Within ωB97M-V/C-PCM//B3LYP-D4, the aqueous cleavage of the Si-O bond of Si(NH2)2(OH)-OSiH3 (a cluster model of silicon oxynitride) by HF2⁻ (3 further explicit waters, etchant at 1 mol/L, associative path) (remark: this method missed its lab check; probably overstates the barrier, as another protonated group would leave first) is found to have a ΔG‡ at 25 °C (maximum rise in G from the reactants or any prior minimum) of 71.9 kJ mol⁻¹ and a log10 of the per-bond transition state theory rate in s⁻¹ at 25 °C in 1 M etchant of 0.2.
Within ωB97M-V/SMD//B3LYP-D4, F⁻ attack on a SiH(GeH3)F-GeH3 cluster representing SiGe with Si–Ge bond rupture in aqueous medium (3 extra explicit H2O, [etchant] = 1 M, associative alternative to the lowest pathway found) (remark: this method missed its lab check; rough, as a constrained structure stands in for a saddle; ωB97M-V's barriers for Ge and SiGe are far above those from measured etch rates) is found to have a ΔG‡ at 25 °C (maximum rise in G from the reactants or any prior minimum) of 42.7 kJ mol⁻¹.
acid hydrolysis of the Si–N bond in the SiBN cluster model Si(NH2)3-NHBH2 by aqueous H3O⁺ (3 extra explicit H2O, [etchant] = 1 M, associative alternative to the lowest pathway found) was studied in ωB97M-V/C-PCM//B3LYP-D4 (remark: this method missed its lab check; ωB97M-V's Si-N barriers are far below those from measured etch rates), where its ΔG‡ at 25 °C (maximum rise in G from the reactants or any prior minimum) equals 136.3 kJ mol⁻¹.
attack by two HF(aq) on the SiN_x model cluster Si(NH2)2(OH)-NHSiH3 with rupture of the Si–N bond (associative route in 1 M pre-associated etchant with 3 extra explicit solvent waters) was studied in r²SCAN-D4/SMD//B3LYP-D4 (remark: this method missed its lab check; probably overstates the barrier, as another protonated group would leave first; ωB97M-V's Si-N barriers are far below those from measured etch rates), where its ΔG‡ at 25 °C (maximum rise in G from the reactants or any prior minimum) equals 50.4 kJ mol⁻¹ and its log10 k (Eyring, per bond, k in s⁻¹, 25 °C, 1 M preassociated etchant) equals 4.0.
HF-assisted hydrolysis of the Si–N bond in the silicon nitride cluster model Si(OH)3-NH2 in aqueous solution (associative pathway, 3 additional explicit waters, etchant concentration 1 mol/L) was studied in ωB97M-V/SMD//B3LYP-D4 (remark: this method missed its lab check; another path, with a much lower barrier, may be taken instead; ωB97M-V's Si-N barriers are far below those from measured etch rates), where its ΔG‡ at 25 °C (maximum rise in G from the reactants or any prior minimum) equals 13.5 kJ mol⁻¹ and its log10 of the per-bond transition state theory rate in s⁻¹ at 25 °C in 1 M etchant equals 10.4.
Within ωB97M-V/SMD//B3LYP-D4, the Si-N bond-breaking step for H-rich SiN_x:H or polysilazane (cluster model SiH2(NH2)-NHSiH3) reacting with the HF/H3O⁺ pair in water (associative route in 1 M pre-associated etchant with 3 extra explicit solvent waters, an alternative to the lowest-lying route located) (remark: this method missed its lab check; rough, as a constrained structure stands in for a saddle; ωB97M-V's Si-N barriers are far below those from measured etch rates) is found to have a ΔG‡ at 25 °C (maximum rise in G from the reactants or any prior minimum) of 16.6 kJ mol⁻¹.
the aqueous cleavage of the Si-N bond of Si(NH2)2(OH)-NH2 (a cluster model of silicon nitride) by HF (3 further explicit waters, etchant at 1 mol/L, associative path) was studied in ωB97M-V/C-PCM//B3LYP-D4 (remark: this method missed its lab check; ωB97M-V's Si-N barriers are far below those from measured etch rates), where its ΔG‡ at 25 °C (maximum rise in G from the reactants or any prior minimum) equals 28.8 kJ mol⁻¹ and its log10 of the per-bond transition state theory rate in s⁻¹ at 25 °C in 1 M etchant equals 7.7.
Within PBE0-D3(BJ)/SMD//B3LYP-D4, the aqueous Si(CH3)(NH2)2-NHSiH3 + HF2⁻ reaction (Si–N cleavage, SiCN cluster model) (3 extra explicit H2O, [etchant] = 1 M, associative alternative to the lowest pathway found) (remark: this method missed its lab check; ωB97M-V's Si-N barriers are far below those from measured etch rates) is found to have a ΔG‡ at 25 °C (maximum rise in G from the reactants or any prior minimum) of 70.8 kJ mol⁻¹.